DFT results

strontium germanate (C2/c, #15) by r2SCAN => K/G 2.32, longitudinal acoustic velocity 5.38 km/s, v_t 2.81 km/s, mean sound speed 3.15 km/s, Debye temperature 379 K, κ_min 1.0 W m⁻¹ K⁻¹
Sr3In2Sn (Cmmm) by r2SCAN (remark: metallic, and in good metals electrons carry most of the heat) => K/G 1.80, longitudinal acoustic velocity 3.31 km/s, v_t 1.87 km/s, mean sound speed 2.08 km/s, Debye temperature 193 K, κ_min 0.38 W m⁻¹ K⁻¹
WRuB (Pnma, #62) by r2SCAN (remark: metallic, and in good metals electrons carry most of the heat) => K/G 1.93, longitudinal acoustic velocity 6.32 km/s, v_t 3.50 km/s, mean sound speed 3.90 km/s, Debye temperature 512 K, κ_min 1.4 W m⁻¹ K⁻¹
mercury (Cmmm, #65) by r2SCAN (remark: metallic, and in good metals electrons carry most of the heat) => K/G 7.09, longitudinal acoustic velocity 1.67 km/s, v_t 0.57 km/s, mean sound speed 0.65 km/s, Debye temperature 65 K, κ_min 0.18 W m⁻¹ K⁻¹ [experimental value: Hg (solid, R-3m): longitudinal speed of sound 1.7 km/s (solid, probably near melting point), Debye temperature 97 K (calorimetric)]
MgZnGe2O6 (C2/c) by r2SCAN => K/G 1.83, longitudinal acoustic velocity 6.15 km/s, v_t 3.45 km/s, mean sound speed 3.84 km/s, Debye temperature 514 K, κ_min 1.5 W m⁻¹ K⁻¹
Mg3Te2Se (Cc, #9) by r²SCAN+rVV10 => K/G 2.94, longitudinal acoustic velocity 4.09 km/s, v_t 1.98 km/s, mean sound speed 2.23 km/s, Debye temperature 212 K, κ_min 0.46 W m⁻¹ K⁻¹
monoclinic zirconia (P2_1/c, #14) by r2SCAN => K/G 2.07, longitudinal acoustic velocity 7.34 km/s, v_t 3.98 km/s, mean sound speed 4.44 km/s, Debye temperature 581 K, κ_min 1.6 W m⁻¹ K⁻¹ [experimental value: ZrO2 (phase not stated): longitudinal speed of sound 7020 m/s (ceramic, sample density 5.70 g/cm3), transverse speed of sound 3660 m/s (ceramic, sample density 5.70 g/cm3)]
ScNi2B (P6_222, #180) by r2SCAN (remark: metallic, and in good metals electrons carry most of the heat) => K/G 2.67, longitudinal acoustic velocity 6.51 km/s, v_t 3.25 km/s, mean sound speed 3.65 km/s, Debye temperature 474 K, κ_min 1.4 W m⁻¹ K⁻¹
FeP5O15 (P21/m) by r²SCAN+U+rVV10 => K/G 1.61, longitudinal acoustic velocity 4.73 km/s, v_t 2.76 km/s, mean sound speed 3.06 km/s, Debye temperature 378 K, κ_min 0.98 W m⁻¹ K⁻¹
Sr2Au4Zn3Ge (P-4m2, #115) by r2SCAN (remark: metallic, and in good metals electrons carry most of the heat) => K/G 4.20, longitudinal acoustic velocity 3.25 km/s, v_t 1.38 km/s, mean sound speed 1.56 km/s, Debye temperature 168 K, κ_min 0.44 W m⁻¹ K⁻¹
K2PdS2 (Immm, #71) by r2SCAN => K/G 1.90, longitudinal acoustic velocity 4.35 km/s, v_t 2.42 km/s, mean sound speed 2.70 km/s, Debye temperature 278 K, κ_min 0.61 W m⁻¹ K⁻¹
half-Heusler CePtBi by r²SCAN+rVV10 => K/G 2.37, longitudinal acoustic velocity 3.54 km/s, v_t 1.84 km/s, mean sound speed 2.06 km/s, Debye temperature 205 K, κ_min 0.45 W m⁻¹ K⁻¹
SrLa4Se5 (I4/mmm, #139) by r²SCAN+rVV10 (remark: metallic, and in good metals electrons carry most of the heat) => K/G 1.99, longitudinal acoustic velocity 4.36 km/s, v_t 2.39 km/s, mean sound speed 2.67 km/s, Debye temperature 260 K, κ_min 0.55 W m⁻¹ K⁻¹
Bi3MgZn2O8 (P-1) by r2SCAN (remark: metallic, and in good metals electrons carry most of the heat) => K/G 2.11, longitudinal acoustic velocity 4.11 km/s, v_t 2.22 km/s, mean sound speed 2.48 km/s, Debye temperature 302 K, κ_min 0.80 W m⁻¹ K⁻¹
RbAlO2 (Fd-3m) by r2SCAN => K/G 2.15, longitudinal acoustic velocity 6.63 km/s, v_t 3.55 km/s, mean sound speed 3.97 km/s, Debye temperature 467 K, κ_min 1.2 W m⁻¹ K⁻¹
Tl4HgBr6 (P4/mnc, #128) by r²SCAN+rVV10 => K/G 2.14, longitudinal acoustic velocity 2.23 km/s, v_t 1.20 km/s, mean sound speed 1.34 km/s, Debye temperature 127 K, κ_min 0.26 W m⁻¹ K⁻¹